DFT (r2SCAN) gives a near-interface Si dangling bond with two Si and one Ge back-bonds at SiO$_2$ on Si-strained Si$_{0.75}$Ge$_{0.25}$(110) (0.8 Å into the Si0.75Ge0.25 from interface 2, total charge 0, reaction: Si• + HF → Si-F + H) (remark: one path at one site in one model; the released atom ends up bonded, not free; not checked against measurements) an energy of the initial state relative to the neutral dangling bond alone and HF in the gas of -0.09 eV, an energy of the transition state relative to the neutral dangling bond alone and HF in the gas of 1.24 eV and an energy of the final state relative to the neutral dangling bond alone and HF in the gas of -0.07 eV.